Simulation summary

At the HSE06 level, La substituting for Ni at the NiGe(101)/Ge(111) interface (impurity sheet density 1.79×10¹⁴ cm⁻²) (remark: another sort of site lies lower; a lone dopant may differ; an idealized interface; the same calculation in r2SCAN failed its lab check) shows an interface segregation energy with respect to a bulk-like site in NiGe of -3.41 eV. At the r2SCAN level, Ga_Si at the NiSi(001)/Si(001) interface (impurity sheet density 1.12×10¹⁴ cm⁻²) (remark: the contact is strongly strained; an idealized interface; this method failed its lab check) shows an energy of segregation from the silicon interior to the interface of -1.00 eV, an interface segregation energy with respect to a bulk-like site in NiSi of -0.33 eV and an E(impurity in NiSi) − E(impurity in Si) of -0.66 eV.